1. CsLiSO4 [Pnma]: HSE electronic permittivity 2.29, refractive index 1.51, birefringence 0.005, reflectance below the gap 0.042, electronic polarisability 8.13 Å³ per formula unit